Calculated properties

Within r2SCAN+rVV10, polar orthorhombic (Pca21) ZrO2 with Sc on 6.25% of the cation sites and compensating vacancies on 1.56% of the O sites (clamped to the polar phase's (001) plane at +1% biaxial strain, in its own lowest orientation, one quasi-random Zr30Sc2O63 cell) is found to have an average Bader charge per Sc atom of 2.12 e, an average Bader charge per Zr atom of 2.69 e and an average Bader charge per O atom of -1.35 e.